Calculated properties

crystal & symmetry & functional & E_f [eV per atom] \\
\hline
YIn₅O₉ & Cm & GGA-PBEsol & -1.9 \\
AuCNS & Pnnm & HSE06 & 0.4 \\
InAl2GaO6 & Cm & GGA-PBEsol & -2.4 \\
ordered AlP₀.₆As₀.₄ & Imm2 & vdW-DF3-opt2 & -0.6 \\
Sc₃In₂YN₆ & Amm2 & SevenNet-l3i5 (machine-learned potential) & -1.1 \\
BaCuSi & P-6m2 & r²SCAN & -0.3 \\
YCuIn₅ & P4/mmm & optB88-vdW & -0.2 \\
SrZnO2 & P4/mmm & WC & -2.0 \\